Calculated properties

## β-phase Si₃N₄(0001) with 6.0 nm⁻² NH₂ and 6.0 nm⁻² NH, with 2.0 nm⁻² NH₂ exchanged for Br, reaction NH2(surface) + HBr(g) → Br(surface) + NH3(g), 1.50 nm² slab cell
rev-vdW-DF2//r2SCAN+rVV10 results
remark: not checked against measurements
mean reaction energy between zero coverage and this coverage: -0.41 eV
average ΔE of reaction over the coverage range from 0.7 per nm² to the present coverage: -0.42 eV